Simulation summary

According to r2SCAN meta-GGA, OTeZr (space group P4/nmm, no. 129) has a cell volume per atom of 20.7 Å3/atom. At the r2SCAN meta-GGA level, F11Rb2TiV (space group I4mm, no. 107) (ISPIN = 1) shows a cell volume per atom of 18.1 Å3/atom.